Computed values

We ran LC-ωPBE-D3(BJ)/SMD//B3LYP-D4 on the aqueous cleavage of the Si-N bond of SiF3-N(SiH3)2 (a cluster model of silicon nitride) by water (helped by NH3) (3 further explicit waters, etchant at 1 mol/L, associative path) (remark: this method missed its lab check; the change with temperature is unreliable; ωB97M-V's Si-N barriers are far below those from measured etch rates) and found that its log10 of the per-bond transition state theory rate in s⁻¹ at 80 °C in 1 M etchant is 4.8. We ran PBEsol on r2SCAN+rVV10 geometries on rutile TiO2 with 2 B for Ti and 1 O vacancy in 16 formula units (lowest arrangement found, stress-free, space group P1, the ideal rutile cell's axes a ≤ b) (remark: not checked against measurements) and found that its mean Z*aa(Ti) is 5.81 e, its average Born effective charge of Ti along the b axis is 5.92 e, its site-averaged BEC of Ti along c is 6.62 e, its mean Z*aa(B) is 2.41 e, its average Born effective charge of B along the b axis is 2.34 e and its site-averaged BEC of B along c is 3.87 e. When a Cl atom (bonded to 3 Ir of the surface) of reacted Si2Cl6 (split into Cl2Si (on Ir), Cl3Si (on Ir) and Cl (on Ir)) on bare Ir(111) (coverage 0.98 per nm²) is calculated with RPBE ΔSCF on r2SCAN+rVV10 geometries (remark: its lab check passed, but had no case like this; other products may be lower), the chlorine 2p3/2 electron binding energy below the Fermi level after calibration against a single experimental peak is 198.78 eV. We ran ωB97M-V//PBE0-D3(BJ) on the gas-phase reaction GeHEt3 → GeHEt2 + Et and found that its ΔH_diss(298 K) of the bond is 315.4 kJ/mol, its reaction Gibbs free energy at 298 K and 1 bar is 255 kJ/mol, its reaction Gibbs free energy at 500 K and 1 bar is 213 kJ/mol and its reaction Gibbs free energy at 700 K and 1 bar is 171 kJ/mol. When a 3-atom Ti cluster on bare AlN(10-10) (lowest form found, unreacted with the surface) is calculated with rev-vdW-DF2 (remark: the same calculation in r2SCAN+rVV10 missed its lab check; its magnetic state differs between methods; the flat form isn't level), the binding energy per atom relative to isolated adatoms (positive = bound) is 0.43 eV, the excess energy per atom relative to the bulk metal is 0.91 eV and the E_bind per atom, free-atom reference (positive = stable) is 4.48 eV. When an isolated neutral Kr–Cs atom pair (lowest electronic state found) is calculated with scalar-relativistic r2SCAN, the gap from the lowest to the next electron configuration found with the atoms 1.2 Å apart is 0.81 eV, the gap from the lowest to the next electron configuration found with the atoms 1.3 Å apart is 0.78 eV, the gap from the lowest to the next electron configuration found with the atoms 1.4 Å apart is 0.08 eV, the gap from the lowest to the next electron configuration found with the atoms 1.5 Å apart is 0.07 eV and the gap from the lowest to the next electron configuration found with the atoms 1.6 Å apart is 0.60 eV. We ran optB88-vdW//rev-vdW-DF2 on IrAl(110), Al/Ir-terminated: SiC* → C* + Si* (remark: not checked against measurements) and found that its reaction energy E_rxn, non-interacting separate adsorbates is -0.19 eV. We ran DFT-r2SCAN on an In atom (bonded to 6 O; to 4 O without the defect; 2.56 Å from the defect) at interstitial H (charge -1; as a hydroxyl; nearest metals Zn at 2.5 Å, In at 2.6 Å, In at 2.6 Å, In at 3.0 Å and In at 3.3 Å) in amorphous indium gallium zinc oxide with an atomic ratio of In:Ga:Zn = 10:1:1 (remark: not checked against measurements; a learned potential made the glass; it may ionize in a larger cell; metals trap two of the electrons, and in HSE06 such forms are almost never as stable as charge +1; without the cell's charged background, about 0.2 eV higher per unit of positive charge; with the core hole its sign may differ) and found that its initial-state indium 1s core-electron binding energy minus its mean value in the film without defects is -0.26 eV and its In 1s binding energy shift without final-state effects, relative to the same atom in the absence of the defect is -0.17 eV.